[LDA] orthorhombic BaSn2Te3 [Pmc21] (remark: doubtful: it includes the strain energy of another functional's geometry): formation energy = -0.8 eV/atom